Computed values

RhNi3Ge4 (Pm, monoclinic), neutral missing nickel atom (site 1 of 3), 32-atom cell | HSE06 | DOS within ~0.4 eV of EF: 0.236 states/eV per atom
VMoP2 (P-3m1), (10-10) surface, 8.1 Å film | PBEsol+DMFT | largest persistent d-electron local moment in the paramagnet: 0.550 μ_B | largest instantaneous d-electron local moment: 1.953 μ_B | quasiparticle mass renormalisation: 1.349
BaPb3Ca4Te8 (I4/mmm, tetragonal) | PET-OMat-S (machine-learned potential) | B0: 36 GPa
BaSrNCl (R3m, rhombohedral), (11-20) face, 7.9 Å film | HSE12s (remark: doubtful: it includes the strain energy of another functional's geometry) | surface energy σ: 0.52 J/m^2
ordered Cs0.8K0.2H, (11-20) film, about 9 Å thick (on the ordered crystal's own axes), with Li for the outermost Cs | HSE06 | electron affinity (EA): 0.78 eV
In7As5Sb2 (Cm, monoclinic), neutral missing indium atom (site 4 of 7), 42-atom cell, from the pure elements | HSE06 (remark: doubtful: it includes the strain energy of another functional's geometry) | formation enthalpy: 2.67 eV
Fr2KCdF6 (I4/m, tetragonal), neutral missing fluorine atom (site 2 of 2), 30-atom cell, from the pure elements | HSE06 (remark: doubtful: it includes the strain energy of another functional's geometry) | formation enthalpy: -0.36 eV
Mn2CoZn (F-43m, cubic), (110) face, 8.0 Å film | TASK | magnetic moment: 2.27 μB/atom
Ta5NbAs3P3 (P3m1) | r2SCAN+D3(BJ) | DOS within ~0.4 eV of EF: 0.182 states/eV per atom
CaIr2Sn2 (P4/nmm, tetragonal) | r2SCAN | heat of formation: -0.50 eV/atom
CaMgGa2 (Fm-3m), (110) surface, 4.9 Å film | SG4 (remark: doubtful) | electron work function: 3.00 eV
ordered Cd0.25Zn0.75S0.75Se0.25 (P3m1, trigonal), neutral cadmium-on-zinc antisite defect (next to 1 S and 3 Se), 32-atom cell | HSE06 | calculated maximum bandgap in the neighbourhood of the Fermi energy: 2.353 eV | calculated energy separation between the highest filled and lowest empty states: 2.353 eV
Y3Rh2AuIn3 (P31m, trigonal), neutral gold-on-rhodium antisite defect, 27-atom cell | r2SCAN | DOS within ~0.4 eV of EF: 0.588 states/eV per atom
MgCdHgZnS4 (I-4) | HSE06 | CBM effective mass: 0.19 mₑ
LiAuH2 (R-3m, rhombohedral), (11-20) face, 7.8 Å film | HSE12 | E_vac − E_VBM: 5.40 eV
Pt4NiAg (P4/mmm), (101) surface, 8.0 Å film | EAM (force field) | surface energy σ: 2.37 J/m^2
Hf3Zr3C2N4 (P3m1), neutral C vacancy (next to 6 Zr), 36-atom cell, from the pure elements | PET-OMAD-S (machine-learned potential) | formation enthalpy: 1.51 eV
SnTaNbO6 (Cm, monoclinic), (010) face, 3.8 Å film | HSEsol | calculated Eg: 4.10 eV
YAu2 (I4/mmm), (001) surface, 17.9 Å film | HSEsol | DOS within ~0.2 eV of EF: 0.439 states/eV per atom
Mg2InCr3S8 (R-3m, rhombohedral), substitutional chlorine on the sulfur site (next to 3 Cr and 1 Mg), 1 in 16 | PBEsol+DMFT (remark: not the ground state) | largest persistent d-electron local moment in the paramagnet: 3.438 μ_B | largest instantaneous d-electron local moment: 3.604 μ_B
wolframite-type GaTaO4 (P2/c) | SevenNet-0+D3(BJ) (machine-learned potential) | B0: 194 GPa
ordered Sc0.25Ga0.5Al0.25N (Amm2, orthorhombic), neutral gallium-on-aluminum antisite defect, 32-atom cell, from the pure elements | PBEsol | formation enthalpy: 1.64 eV
anatase TiO2 (I41/amd, tetragonal), (110) face, 5.3 Å film | Buckingham (force field) | surface energy σ: 2.16 J/m^2; vs experiment: TiO2 (anatase, I41/amd): mean surface energy 0.74 J/m² (anhydrous surface)
AgAuP2O4 (Pm, monoclinic) | optB88-vdW (remark: doubtful: it includes the strain energy of another functional's geometry) | heat of formation: -1.06 eV/atom
tetragonal GeP, (110) face, 7.5 Å film | LDA | electron work function: 4.85 eV
MnAl (Pm-3m, cubic), substitutional cobalt on the manganese site, 1 in 16 | LDA | DOS within ~0.4 eV of EF: 0.936 states/eV per atom | spin polarisation in the vicinity of the Fermi level: -71.91 % | total spin magnetic moment of the cell: 26.48 μ_B | maximum site-projected spin moment: 1.996 μ_B
Ag2SnSe3 (Fdd2, orthorhombic), (010) face, 19.2 Å film | HSE06 | E_vac − E_VBM: 5.96 eV
K2Ni3Se4 (Fddd, orthorhombic) | HISS | calculated Eg: 2.11 eV
Sc2TiPt9 (P4/mmm), neutral Pt vacancy (site 3 of 4), 24-atom cell, from the pure elements | rev-vdW-DF2 (remark: doubtful: it includes the strain energy of another functional's geometry) | formation enthalpy: 2.32 eV
Co3Pt4Cu (P4/mmm, tetragonal) | PBEsol | magnetic moment: 0.88 μB/atom
ordered In0.625Ga0.375Se (P3m1, trigonal) | r2SCAN+D3(BJ) | lattice parameter a: 3.917 angstrom | lattice parameter c: 33.24 angstrom
SrPd4Ag (F-43m, cubic), neutral missing palladium atom, 24-atom cell | r2SCAN | DOS within ~0.4 eV of EF: 0.617 states/eV per atom